DFT results

Ca$_{3}$SrZn (010) surface (#8), thickness t = 4.1 Å / HSE12s / calculated band gap 0.00 eV
GaNbZr (#139) / LDA / calculated band gap 0.00 eV